Simulation summary

Sc3LaO6 [Ia-3], temperature: 300; Boltzmann equation in PET-MAD, on a structure that the potential relaxed and DFT didn't; average phonon thermal conductivity at room temperature from Boltzmann transport with an ML potential 1.50 W/m-K; lattice thermal conductivity along the most conductive direction at room temperature from the Boltzmann transport equation with a machine-learned potential 1.50 W/m-K; smallest principal value of the MLIP-based BTE lattice thermal conductivity tensor at room temperature 1.50 W/m-K; lattice thermal conductivity anisotropy ratio κ_max/κ_min at room temperature (BTE, machine-learned potential) 1.00; MLIP-BTE average κ_lat at room temperature with no isotope scattering 1.50 W/m-K; average phonon broadening relative to mode frequency at room temperature from the BTE with a machine-learning force field 7.11 %